formula  case  method  remark  result
α-cristobalite SiO2(101) with 4.9 single silanols per nm²  band of the rock of CH3 bonded to C (mixed with the C-C stretch of CH3 bonded to C; the 2nd highest in wavenumber of 3 such; 2 modes per cell) at the reacting site after the step O-HfCl3* + iPrOH → O-HfCl2(OiPr)* + HCl (earlier: HfCl4 binds at O-H and loses Cl as HCl), 1.6 nm² cell  rev-vdW-DF2  such values missed their lab check in r2SCAN+rVV10; the product may have lower forms  intensity-weighted band centre (harmonic) 900 cm^-1
a-Si3N4 surface model with NH2 and NH terminations (areal densities of 4.3 and 4.3 nm⁻², respectively)  band of the symmetric C-H stretch of CH3 bonded to Si (3 modes per cell) at the reacting site after the step N-H* + SiMe3(NMe2) → N-SiMe3* + HNMe2, 1.2 nm² cell  r2SCAN+rVV10  such values missed their lab check in r2SCAN+rVV10; one small patch, and a learned potential made the glass; the product may have lower forms  intensity-weighted band centre (harmonic) 2998 cm^-1; anharmonic frequency (Morse estimate) 2869 cm^-1; harmonic frequency ω of the deuterated analog (D for H) 2153 cm^-1
hydroxylated m-HfO2(-111) surface (OH coverage: 2.3 nm⁻² terminal, 2.3 nm⁻² bridging)  band of the O-H stretch of hydrogen-bonded OH bonded to two Hf (the higher in wavenumber of 2 such; one mode per cell) at the reacting site after the step O-H* + SiCl4 → O-SiCl3* + HCl, 1.3 nm² cell  DFT-PBEsol  such values missed their lab check in r2SCAN+rVV10; the product may have lower forms  harm. freq. 3137 cm^-1
bare Ru(0001) surface  band of the symmetric Ru-C stretch of CH3 bonded to three Ru (one mode per cell) at the reacting site before the step Me* → CH2* + H* (earlier: Me is adsorbed alone), 1.0 nm² cell  r2SCAN+rVV10  such values missed their lab check in r2SCAN+rVV10  harm. freq. 390 cm^-1; harmonic frequency ω of the deuterated analog (D for H) 364 cm^-1